First-principles data

Sc<sub>2</sub>Zr<sub>2</sub>Se<sub>3</sub>S<sub>3</sub> (Pm, No. 6) | PBEsol | average volume per atom: 22.1 Å^3/atom
Ba<sub>2</sub>MnSe<sub>4</sub> (Fmmm, No. 69), under uniaxial strain of -3% in the [100] direction | PET-OMat-S (machine-learned potential) (remark: not the ground state) | E(ε) − E(0): 4.347 meV atom⁻¹ | axial stress under uniaxial loading (tensile positive): -1.666 GPa
FePd2PtNi4 (Pmmm) | r²SCAN | K<sub>0</sub>: 206 GPa
Hf<sub>7</sub>Mo (P4/mmm, No. 123), lattice parameters set to Ta<sub>7</sub>Mo values | r²SCAN | electronic DOS in a window of about ±0.2 eV centered on the Fermi energy: 1.232 states/eV per atom
LaZn<sub>2</sub>In (Pmma, No. 51) | PBEsol | electronic DOS in a window of about ±0.2 eV centered on the Fermi energy: 0.370 states/eV per atom | energy relative to the Cmcm phase: 31.03 meV atom⁻¹
Ba3InO4F (I4/mcm) | SevenNet-l3i5 (machine-learned potential) | formation energy: -2.51 eV/atom
FePt2Ni (P4/mmm) | PBEsol | magnetization M: 1.17 Bohr magnetons per atom
FeCo<sub>3</sub>Pt<sub>3</sub> (R3m, No. 160) | EAM (force field) (remark: without LO-TO splitting) | top zone-centre optical mode: 275 cm⁻¹
CuSbTe3 (Cmc21) | LDA | formation energy: 0.01 eV/atom
HfMo<sub>2</sub>S<sub>8</sub> (C2/m, No. 12) | HSE06 | electronic DOS in a window of about ±0.4 eV centered on the Fermi energy: 0.070 states/eV per atom
TiMo4Cu (F-43m) | MACE-MPA-0 (machine-learned potential) (remark: without LO-TO splitting) | top zone-centre optical mode: 179 cm⁻¹
V<sub>6</sub>MoFe (P4/mmm, No. 123), under biaxial strain of +2.4% in the (001) plane | PET-OMat-S (machine-learned potential) | average volume per atom: 13.6 Å^3/atom